DFT results

DFT-LDA predicts that a freestanding sheet of InScTe3 (Cm) (layer number N = 1) (remark: doubtful) has an ionisation energy of 5.07 eV.
DFT-LDA predicts that a sheet of 1T-TiSe2 (P-3m1) (1 layer) has an average DOS within approximately ±0.2 eV of the Fermi level of 0.318 states/eV per atom.
MACE-MPA-0 (machine-learned potential) gives the (11-20) surface of CoAgCu2 (P-6m2) (6.5 Å film) a surface energy per unit area of 1.08 J m⁻².
GGA-PBE predicts that ZrAlN2 (P-3m1) has a mean atomic volume of 10.6 Å³/atom.
GGA-PBE predicts that the TiNb (100) surface (Cmmm) (film thickness 6.5 Å) has a WF of 3.46 eV.
GGA-PBEsol gives the B2 MgAg (110) surface (Pm-3m) (film thickness 11.6 Å) a WF of 4.17 eV.
DFT-LDA predicts that the simple cubic Ge (001) surface (film thickness 8.1 Å) has an average DOS within approximately ±0.2 eV of the Fermi level of 0.564 states/eV per atom.
MACE-MPA-0 (machine-learned potential) predicts that a neutral Sr vacancy in Sr2NbTiO6 (P4/mmm) (30-atom supercell, referenced to the pure elements) has a formation enthalpy of 2.83 eV.
GGA-PBEsol predicts that WCoB (Pnma) has a formation energy per atom of -0.50 eV/atom.
vdW-DF2 gives the SrZnPF (100) surface (P4/nmm) (film thickness 6.1 Å) an EA of 2.72 eV.
MACE-MPA-0+D3(BJ) (machine-learned potential) gives CuInSSe (Cc) (remark: without LO-TO splitting) a maximum zone-center phonon frequency (no LO-TO splitting) of 306 cm⁻¹.
DFT-LDA predicts that the (10-10) surface of PdTe2 (P-3m1) (14.2 Å film) (remark: doubtful: it includes the strain energy of another functional's geometry) has a surface energy per unit area of 0.76 J m⁻².
RPBE gives a freestanding sheet of Sc2Ge2S5 an ionisation energy of 6.00 eV.
DFT-LDA predicts that Hg substituting for Al (site 2 of 2) in TiNbRu4Al2 (P4/mmm) (1 in 8) has an a-axis length of 4.291 Å, a lattice constant c of 6.062 Å, a ⟨d_NN⟩ (dopant site, 8-fold coordination) of 2.695 Å and a relative change in volume per atom of 1.448 %.
DFT-LDA gives a freestanding sheet of CdI2-type MgI2 (layer count 3) a calculated E_g^dir of 3.712 eV.
RPBE gives O substituting for C in Si7C (P-4m2) (1 in 4) an average DOS within approximately ±0.4 eV of the Fermi level of 0.046 states/eV per atom.